We ran DFT (r2SCAN) on neutral Mg_Al (site 2 of 2) in MgFeRh₄Al₂ (P4/mmm, tetragonal) (32 atoms per supercell, pure elements as reference) and found that its formation energy E_f is 1.47 eV.
When neutral V_Te (site 6 of 6) in MgCd₂Zn₃Te₆ (Pmm2, orthorhombic) (24 atoms per supercell, pure elements as reference) is calculated with hybrid DFT (HSE06) (remark: doubtful: it includes the strain energy of another functional's geometry), the formation energy E_f is 2.90 eV.
When neutral Si_Ni in SrNi₂Si₂ (I4/mmm, tetragonal) (25 atoms per supercell, pure elements as reference) is calculated with hybrid DFT (HSE06) (remark: doubtful: it includes the strain energy of another functional's geometry), the formation energy E_f is 0.31 eV.
We ran r2SCAN+D3(BJ)-ATM on a neutral Ca-on-Sr antisite (site 1 of 2) in Sr3Ca4Zn (P4/mmm) (32-atom cell, from the pure elements) and found that its formation energy E_f is -0.05 eV.
When neutral Cᵢ in Ba₆AgN (R3̄, rhombohedral) (32 atoms per supercell, pure elements as reference) is calculated with GAM (remark: doubtful: it includes the strain energy of another functional's geometry), the formation energy E_f is -0.11 eV.
We ran r2SCAN+D3(BJ)-ATM on neutral Tiᵢ in Ba₂ZrTiO₆ (Fm3̄m, cubic) (40 atoms per supercell, pure elements as reference) and found that its formation energy E_f is 4.87 eV.
When a neutral Sb-on-As antisite (site 1 of 6) in GaAl6As6Sb (R3m) (42-atom cell, from the pure elements) is calculated with hybrid DFT (HSE06) (remark: doubtful: it includes the strain energy of another functional's geometry), the formation energy E_f is 0.64 eV.
When neutral V_Zn (site 4 of 4) in HgZn₄S₃Se₂ (Imm2, orthorhombic) (30 atoms per supercell, pure elements as reference) is calculated with DFT (PBEsol), the formation energy E_f is 3.59 eV.
We ran SCAN+rVV10 on neutral Oᵢ in RaHfS₃ (Amm2, orthorhombic) (30 atoms per supercell, pure elements as reference) (remark: doubtful: it includes the strain energy of another functional's geometry) and found that its formation energy E_f is -1.28 eV.
When neutral V_Mg (site 3 of 3) in Mg₅Pt₆Ni (Immm, orthorhombic) (36 atoms per supercell, pure elements as reference) is calculated with r2SCAN+rVV10, the formation energy E_f is 2.80 eV.
We ran DFT (r2SCAN) on a neutral Sr-on-In antisite in Sr6ZnIn (C2/m) (32-atom cell, from the pure elements) and found that its formation energy E_f is 2.21 eV.
We ran SevenNet-0 (machine-learned potential) on neutral Al_C (next to 6 Nb) in TiNb₅Al₂C₄ (P3̄m1, trigonal) (48 atoms per supercell, pure elements as reference) and found that its formation energy E_f is 4.34 eV.
When a neutral Sn vacancy (site 1 of 3) in Sn3Si13 (Cm) (32-atom cell, Si-rich) is calculated with hybrid DFT (HSE06) (remark: doubtful: it includes the strain energy of another functional's geometry), the formation energy E_f is 3.51 eV.
When a neutral Pd-on-Pt antisite in RhPt3Pd3 (R-3) (28-atom cell, from the pure elements) is calculated with rev-vdW-DF2 (remark: doubtful: it includes the strain energy of another functional's geometry), the formation energy E_f is 0.05 eV.
We ran DFT (LDA) on neutral Asᵢ in Ga₄AsSb₃ (P4̄m2, tetragonal) (32 atoms per supercell, pure elements as reference) and found that its formation energy E_f is 2.61 eV.
When neutral Pd_Ga in TaPd₉Ga₂ (P4/mmm, tetragonal) (48 atoms per supercell, pure elements as reference) is calculated with DFT (r2SCAN), the formation energy E_f is 2.06 eV.
When neutral Oᵢ in Tl₂BiAsTe₄ (P2/m, monoclinic) (32 atoms per supercell, pure elements as reference) is calculated with r2SCAN+rVV10 (remark: doubtful: the cell's symmetry or starting geometry may have kept it from a lower structure), the formation energy E_f is 0.04 eV.
We ran TM on neutral Ru_Hf in Hf₂Ru₆C (Fm3̄m, cubic) (36 atoms per supercell, pure elements as reference) (remark: doubtful: it includes the strain energy of another functional's geometry) and found that its formation energy E_f is 2.02 eV.
We ran MACE-MPA-0 (machine-learned potential) on neutral Au_Pt (next to 4 Cu and 8 Pt) in Pt₄AuCu (P4/mmm, tetragonal) (24 atoms per supercell, pure elements as reference) and found that its formation energy E_f is 0.16 eV.
We ran hybrid DFT (HSE06) on neutral V_Pb (site 2 of 7) in Pb₇S₅SeTe (Imm2, orthorhombic) (28 atoms per supercell, pure elements as reference) (remark: doubtful: it includes the strain energy of another functional's geometry) and found that its formation energy E_f is 2.45 eV.
When neutral Srᵢ in Sr₂Pd₄SnSb₃ (P4̄m2, tetragonal) (30 atoms per supercell, pure elements as reference) is calculated with PET-OMAD-S (machine-learned potential), the formation energy E_f is 2.24 eV.
We ran DFT (PBEsol) on neutral V_S (4-fold site) in Hf₄CuS₈ (I4̄m2, tetragonal) (26 atoms per supercell, pure elements as reference) and found that its formation energy E_f is 3.92 eV.
We ran HSE06+D3(BJ) on neutral Snᵢ in Sn₃Pt₂S₁₀ (P3̄m1, trigonal) (45 atoms per supercell, pure elements as reference) (remark: doubtful: it includes the strain energy of another functional's geometry) and found that its formation energy E_f is 1.08 eV.
When a neutral Cr-on-Pt antisite in CrPt (P4/mmm) (32-atom cell, Cr-rich) is calculated with DFT (PBEsol) (remark: not the ground state; doubtful: the cells may be in different spin or electronic states, so their differences needn't come from the stated change), the formation energy E_f is 0.05 eV.